First-principles data

Calculations on YZn4Si2 (Cmmm) with r2SCAN meta-GGA yield a mean Bader basin volume (Y) of 15.8 Å³, a mean Bader basin volume (Zn) of 14.7 Å³ and a mean Bader basin volume (Si) of 20.2 Å³.
Calculations on VRu3Si (Cmcm) with r2SCAN meta-GGA yield a mean Bader basin volume (V) of 8.4 Å³, a mean Bader basin volume (Ru) of 15.5 Å³ and a mean Bader basin volume (Si) of 10.4 Å³.
Calculations on Sc2Cu6Al (P-3m1) with r2SCAN meta-GGA yield a mean Bader basin volume (Sc) of 11.3 Å³, a mean Bader basin volume (Cu) of 16.2 Å³ and a mean Bader basin volume (Al) of 10.4 Å³.
With r2SCAN meta-GGA, we obtain for Ra2MoO3F4 (Cc) a mean Bader basin volume (Ra) of 26.9 Å³, a mean Bader basin volume (Mo) of 8.7 Å³, a mean Bader basin volume (O) of 14.7 Å³ and a mean Bader basin volume (F) of 15.1 Å³.
With r2SCAN meta-GGA, we obtain for Y4GaSe3 (Cmmm) a mean Bader basin volume (Y) of 16.4 Å³, a mean Bader basin volume (Ga) of 33.9 Å³ and a mean Bader basin volume (Se) of 32.4 Å³.
Calculations on Sc3CoCu (Fmmm) with r2SCAN meta-GGA yield a mean Bader basin volume (Sc) of 12.7 Å³, a mean Bader basin volume (Co) of 25.6 Å³ and a mean Bader basin volume (Cu) of 25.9 Å³.
Calculations on C20H36N4O4P2S4 (P-1) with r²SCAN+rVV10 yield a mean Bader basin volume (C) of 9.4 Å³, a mean Bader basin volume (H) of 6.4 Å³, a mean Bader basin volume (P) of 4.6 Å³, a mean Bader basin volume (O) of 14.4 Å³, a mean Bader basin volume (N) of 13.7 Å³ and a mean Bader basin volume (S) of 34.6 Å³.
Calculations on Sr2YBiO6 (C2/m) with r2SCAN meta-GGA yield a mean Bader basin volume (Sr) of 17.3 Å³, a mean Bader basin volume (Y) of 12.0 Å³, a mean Bader basin volume (Bi) of 12.2 Å³ and a mean Bader basin volume (O) of 15.1 Å³.
Calculations on CaPd6Bi4 (P-6m2) with r2SCAN meta-GGA yield a mean Bader basin volume (Ca) of 15.5 Å³, a mean Bader basin volume (Pd) of 20.2 Å³ and a mean Bader basin volume (Bi) of 24.5 Å³.
With r²SCAN+U, we obtain for RbBa2Ni2F11 (I4/mmm) a mean Bader basin volume (Rb) of 28.0 Å³, a mean Bader basin volume (Ba) of 22.1 Å³, a mean Bader basin volume (Ni) of 7.0 Å³ and a mean Bader basin volume (F) of 14.4 Å³.
With r²SCAN+rVV10, we obtain for BaLa2MnSe5 (I4/mcm) a mean Bader basin volume (Ba) of 27.8 Å³, a mean Bader basin volume (La) of 21.3 Å³, a mean Bader basin volume (Mn) of 13.8 Å³ and a mean Bader basin volume (Se) of 32.4 Å³.
With r2SCAN meta-GGA, we obtain for Cu3Se2 (R3m) a mean Bader basin volume (Cu) of 13.7 Å³ and a mean Bader basin volume (Se) of 24.2 Å³.
Calculations on Mn5As (C2/m) with r2SCAN meta-GGA yield a mean Bader basin volume (Mn) of 13.2 Å³ and a mean Bader basin volume (As) of 19.6 Å³.
Calculations on RbBaAlTe3 (Cmcm) with r²SCAN+rVV10 yield a mean Bader basin volume (Rb) of 30.8 Å³, a mean Bader basin volume (Ba) of 29.3 Å³, a mean Bader basin volume (Al) of 9.7 Å³ and a mean Bader basin volume (Te) of 57.5 Å³.
Calculations on PdPtSe2 (P-4m2) with r2SCAN meta-GGA yield a mean Bader basin volume (Pd) of 20.9 Å³, a mean Bader basin volume (Pt) of 23.1 Å³ and a mean Bader basin volume (Se) of 21.5 Å³.
With r2SCAN meta-GGA, we obtain for V4GaGeN2 (P-6m2) a mean Bader basin volume (V) of 9.4 Å³, a mean Bader basin volume (Ga) of 18.5 Å³, a mean Bader basin volume (Ge) of 18.6 Å³ and a mean Bader basin volume (N) of 9.9 Å³.
Calculations on Ag7ScF12 (R-3) with r2SCAN meta-GGA yield a mean Bader basin volume (Ag) of 17.5 Å³, a mean Bader basin volume (Sc) of 8.2 Å³ and a mean Bader basin volume (F) of 13.7 Å³.
With r²SCAN+rVV10, we obtain for Sn6TeSe2S3 (C2/m) a mean Bader basin volume (Sn) of 23.9 Å³, a mean Bader basin volume (Te) of 36.5 Å³, a mean Bader basin volume (Se) of 30.7 Å³ and a mean Bader basin volume (S) of 26.6 Å³.
With r2SCAN meta-GGA, we obtain for ZnAl6 (Cmcm) a mean Bader basin volume (Zn) of 21.1 Å³ and a mean Bader basin volume (Al) of 15.7 Å³.
Calculations on Au2(SeO3)2(SeO4) (Cmc21) with r²SCAN+rVV10 yield a mean Bader basin volume (Au) of 16.8 Å³, a mean Bader basin volume (Se) of 13.0 Å³ and a mean Bader basin volume (O) of 14.2 Å³.
With r2SCAN meta-GGA, we obtain for SrLaMg2Rh (P4/mmm) a mean Bader basin volume (Sr) of 27.2 Å³, a mean Bader basin volume (La) of 30.2 Å³, a mean Bader basin volume (Mg) of 18.4 Å³ and a mean Bader basin volume (Rh) of 55.7 Å³.
Calculations on ZnN2H4Te (P2_1) with r²SCAN+rVV10 yield a mean Bader basin volume (Zn) of 15.5 Å³, a mean Bader basin volume (N) of 14.4 Å³, a mean Bader basin volume (H) of 4.0 Å³ and a mean Bader basin volume (Te) of 42.1 Å³.
Calculations on Pt5CdP (P4/mmm) with r2SCAN meta-GGA yield a mean Bader basin volume (Pt) of 17.2 Å³, a mean Bader basin volume (Cd) of 13.1 Å³ and a mean Bader basin volume (P) of 10.7 Å³.
With r2SCAN meta-GGA, we obtain for Sc2GeSi (P2_1/m) a mean Bader basin volume (Sc) of 11.8 Å³, a mean Bader basin volume (Ge) of 25.6 Å³ and a mean Bader basin volume (Si) of 24.9 Å³.